Computed values

Compound; Space group; Case; Theory; Remark; Result; lab value
NbPd14Au; P4/mmm, tetragonal; neutral palladium vacancy (site 2 of 5), supercell size: 32 atoms, reference: pure elements; mBEEF; doubtful: it includes the strain energy of another functional's geometry; defect formation energy 1.04 eV; -
BaAgAuF12; Pmm2; -; rev-vdW-DF2; -; E_f -1.52 eV atom⁻¹; -
KLaTi2O6; P4/mmm, tetragonal; chlorine dopant on an oxygen site (site 3 of 3), substitution level 1/24; SevenNet-l3i5 (machine-learned potential); -; substitution energy E_sub 2.85 eV; -
BaY3Ru; Pmma, orthorhombic; (0 0 1) surface plane, 13.3 Å thick film; r2SCAN meta-GGA; -; DOS near E_F (about ±0.2 eV) 1.040 states/eV per atom; -
NaCaIrH6; F-43m, cubic; neutral hydrogen self-interstitial, 72-atom supercell; N12; doubtful; "net spin magnetisation per cell 0.004 μB; maximum spin magnetic moment on a single atom 0.001 μB"; -
Zn4SSe2Te; R3m, rhombohedral; (11-20) surface plane, 4.0 Å thick film; r2SCAN meta-GGA; -; γ_surf 0.28 J/m^2; -
MgCdCuZn3O6; P3; -; AM05; doubtful: it includes the strain energy of another functional's geometry; E_f -1.44 eV atom⁻¹; -
pyrite-type MgTe2; -; (1 1 0) surface plane, 12.4 Å thick film; WC; -; theoretical minimum vertical band gap 0.965 eV; -
Be26AsTe27; F-43m, cubic; -; GGA-PBEsol; doubtful; maximum spin magnetic moment on a single atom 0.056 μB; -
Co2NiB; C2; Pd substituting for Ni, 1 in 8; HSE06 hybrid DFT; -; "DOS near E_F (about ±0.4 eV) 0.235 states/eV per atom; spin polarization near the Fermi level -12.28 %; net spin magnetisation per cell 31.51 μB; maximum spin magnetic moment on a single atom 2.123 μB"; -
cubic SrTiO3; Pm-3m; -; WC; -; theoretical energy band gap 1.84 eV; band gap = 3.25 eV (perovskite, indirect)
Pb4MgSe3S2; P1, triclinic; -; r2SCAN meta-GGA; -; "m_h* (harmonic average over directions) 0.287 mₑ; mixing enthalpy with respect to I4 Pb4MgS5 and I4 Pb4MgSe5 1.494 meV per atom"; -